Calculated properties

Task: estimate the r²SCAN+D3(BJ)-ATM+SOC result for V10Ru intermetallic (space group C2/m, no. 12).
Answer: D(E) averaged from about 0.4 eV below to about 0.4 eV above EF 1.242 states/eV per atom

Q: What does GGA-PBEsol give for Mn3Co3Al5Ge (manganese cobalt aluminum germanide) (space group Cmm2, no. 35)?
A: The D(E) averaged from about 0.4 eV below to about 0.4 eV above EF is 0.512 states/eV per atom, the spin polarization near EF is -16.98 % and the largest atomic spin magnetic moment is 2.168 μB.

Q: What does r²SCAN give for MnFeCo3Ni3 intermetallic (space group C2/m, no. 12)?
A: The D(E) averaged from about 0.4 eV below to about 0.4 eV above EF is 0.717 states/eV per atom, the spin polarization near EF is -52.30 % and the largest atomic spin magnetic moment is 3.246 μB.

Q: What does LDA give for W7Co6 intermetallic (space group R-3m, no. 166)?
A: The D(E) averaged from about 0.4 eV below to about 0.4 eV above EF is 0.913 states/eV per atom.

Task: estimate the AM05 result for Fe2CoMn3 (space group P2/m) (at 12 GPa).
Answer: D(E) averaged from about 0.4 eV below to about 0.4 eV above EF 1.288 states/eV per atom and largest atomic spin magnetic moment 0.737 μB

Task: estimate the GGA-PBEsol result for Nb8CuNi3Pt12 (space group R-3m).
Answer: D(E) averaged from about 0.4 eV below to about 0.4 eV above EF 1.073 states/eV per atom

Task: estimate the LDA result for Pt7Ni2 intermetallic (space group P-31m, no. 162) (NM calculation).
Answer: D(E) averaged from about 0.4 eV below to about 0.4 eV above EF 1.722 states/eV per atom

Task: estimate the r²SCAN+SOC result for C12H4At4Se2S4 (space group P-1, no. 2).
Answer: D(E) averaged from about 0.4 eV below to about 0.4 eV above EF 0.215 states/eV per atom

Q: What does HSE give for Ni2AuCuIn8 intermetallic (space group P422, no. 89) (under +0.75% shear between [001] and [110])?
A: The D(E) averaged from about 0.4 eV below to about 0.4 eV above EF is 0.355 states/eV per atom, the elastic strain energy is 0.026 meV/atom and the τ is 0.076 GPa.

Task: estimate the r²SCAN+rVV10 result for CrHfCN (space group P21/c).
Answer: D(E) averaged from about 0.4 eV below to about 0.4 eV above EF 0.217 states/eV per atom, spin polarization near EF 51.77 % and largest atomic spin magnetic moment 2.495 μB

Q: What does r²SCAN give for Sc2Pt2Ge3 (scandium platinum germanide) (space group Cmcm, no. 63)?
A: The D(E) averaged from about 0.4 eV below to about 0.4 eV above EF is 0.378 states/eV per atom.

Task: estimate the SCAN result for CoAu2Cu3Sn6 (space group P3m1).
Answer: D(E) averaged from about 0.4 eV below to about 0.4 eV above EF 0.406 states/eV per atom

Q: What does r²SCAN give for CoNiGa2 (space group P4/mmm) (P4/mmm order with 33% unlike pairs) (remark: doubtful: the cells may be in different spin or electronic states, so their differences needn't come from the stated change)?
A: The D(E) averaged from about 0.4 eV below to about 0.4 eV above EF is 0.447 states/eV per atom and the total energy minus that of the P4/mmm configuration in which 11% of pairs are unlike is 13.91 meV/atom.

Q: What does PBEsol+SOC give for ordered Zr0.5Ti0.5C (space group P-3m1, no. 164)?
A: The D(E) averaged from about 0.4 eV below to about 0.4 eV above EF is 0.175 states/eV per atom.

Task: estimate the GGA-PBEsol result for ZrIr intermetallic (space group Pmma, no. 51).
Answer: D(E) averaged from about 0.4 eV below to about 0.4 eV above EF 0.711 states/eV per atom

Task: estimate the SG4 result for Ti3V3MoCo intermetallic (space group Fmmm, no. 69).
Answer: D(E) averaged from about 0.4 eV below to about 0.4 eV above EF 1.255 states/eV per atom

Q: What does rev-vdW-DF2 give for Nb2PtAl3 intermetallic (space group P63/mmc, no. 194)?
A: The D(E) averaged from about 0.4 eV below to about 0.4 eV above EF is 0.429 states/eV per atom.

Q: What does HSE12 give for pyrite-type palladium diselenide?
A: The D(E) averaged from about 0.4 eV below to about 0.4 eV above EF is 0.395 states/eV per atom.

Task: estimate the optPBE-vdW result for TiNiPt2AlGa (space group Amm2, no. 38).
Answer: D(E) averaged from about 0.4 eV below to about 0.4 eV above EF 0.706 states/eV per atom

Q: What does r²SCAN+rVV10 give for HfScIr2 (space group Pm-3m)?
A: The D(E) averaged from about 0.4 eV below to about 0.4 eV above EF is 0.673 states/eV per atom and the energy difference ΔE with respect to the Fm-3m ordered configuration is 3.845 meV/atom.

Task: estimate the r²SCAN+rVV10 result for ordered Sb2Se0.5S0.5 (space group P-3m1, no. 164) (keeping the Bi4SeS lattice).
Answer: D(E) averaged from about 0.4 eV below to about 0.4 eV above EF 0.508 states/eV per atom

Task: estimate the GGA-PBEsol result for Nb6Pt7 intermetallic (space group R-3m, no. 166).
Answer: D(E) averaged from about 0.4 eV below to about 0.4 eV above EF 0.854 states/eV per atom

Task: estimate the GGA-PBEsol result for CoAu3In3Sn intermetallic (space group Pmm2, no. 25) (NM calculation).
Answer: D(E) averaged from about 0.4 eV below to about 0.4 eV above EF 0.581 states/eV per atom and E − E(FM start) 10.31 meV per Co atom

Q: What does SOGGA give for VPtSe3Te (space group C2/m, no. 12)?
A: The D(E) averaged from about 0.4 eV below to about 0.4 eV above EF is 0.570 states/eV per atom, the spin polarization near EF is 46.44 % and the largest atomic spin magnetic moment is 1.361 μB.

Q: What does BEEF-vdW give for indium monoantimonide (InSb) (space group Cmcm, no. 63)?
A: The D(E) averaged from about 0.4 eV below to about 0.4 eV above EF is 0.415 states/eV per atom.

Task: estimate the r²SCAN result for NiCu10Al3 (space group P3m1) (at 16 GPa) (remark: doubtful).
Answer: D(E) averaged from about 0.4 eV below to about 0.4 eV above EF 0.356 states/eV per atom

Task: estimate the HSE result for In2B4PSb5 (space group P3m1).
Answer: D(E) averaged from about 0.4 eV below to about 0.4 eV above EF 0.267 states/eV per atom

Task: estimate the optB88-vdW result for Si2CP4 (space group Aea2, no. 41).
Answer: D(E) averaged from about 0.4 eV below to about 0.4 eV above EF 0.136 states/eV per atom

Task: estimate the N12 result for Fe3Ir2PdNi6 intermetallic (space group Pmm2, no. 25) (+2.4% isotropic strain within the (001) plane).
Answer: D(E) averaged from about 0.4 eV below to about 0.4 eV above EF 1.159 states/eV per atom, spin polarization near EF -31.67 % and largest atomic spin magnetic moment 2.849 μB

Q: What does LDA give for rock-salt cadmium monoxide?
A: The D(E) averaged from about 0.4 eV below to about 0.4 eV above EF is 0.304 states/eV per atom.

Task: estimate the GGA-PBEsol result for MnIr4Ge6 (space group I-42m) (remark: not the ground state).
Answer: D(E) averaged from about 0.4 eV below to about 0.4 eV above EF 0.268 states/eV per atom, spin polarization near EF -23.81 %, polycrystalline shear modulus in the Voigt-Reuss-Hill approximation 70.33 GPa, E_Hill 185.3 GPa, elastic stiffness c11 283.5 GPa and elastic stiffness c12 112.2 GPa

Task: estimate the GGA-PBEsol result for Ti5P6 (titanium phosphide) (space group Cmmm, no. 65).
Answer: D(E) averaged from about 0.4 eV below to about 0.4 eV above EF 0.568 states/eV per atom